- tetragonal Pb$_3$Ti$_2$O$_7$ in I4/mmm, in the unit cell of Pb$_3$Zr$_2$O$_7$: GGA-PBE calculated band gap 1.8 eV
- rhombohedral Zr$_2$NO in R-3m, at 7.5 GPa: rev-vdW-DF2 density of states within about 0.2 eV of the Fermi energy 0.378 states/eV per atom, average band velocity magnitude at E$_F$ 7.574 10⁵ m/s